DFT results

bare NiAl(110), ordered monolayer of the carboxylic acid C8H8O2 (R-COOH → RCOO* + ½ H2, R = benzyl), 4.33 molecules per nm², 2 per cell; BEEF-vdW on rev-vdW-DF2 geometries (remark: this kind of calculation missed its lab check; such changes were mostly too negative); WF shift vs. uncoated substrate -1.54 eV
hydroxylated monoclinic HfO2(-111), with 2.3 terminal OH and 2.3 bridging OH per nm², ordered monolayer of the aminosilane C14H16F17NSi (O-H* + R-SiMe2(NMe2) → O-SiMe2R* + HNMe2, R = 1H,1H,2H,2H-perfluorodecyl), 2.29 molecules per nm², 1 per cell; BEEF-vdW on rev-vdW-DF2 geometries (remark: this kind of calculation missed its lab check; such changes were mostly too negative); ΔWF upon coating (vacuum-level offset, band bending not included) 0.86 eV